Compound & Space group & System & Method & Calculated smallest direct gap [eV] \\
\hline
(11-20) MgCd$_3$S$_2$Se$_2$ surface & R3m, #160 & film 8.4 angstroms in thickness & HSE03 & 2.479 \\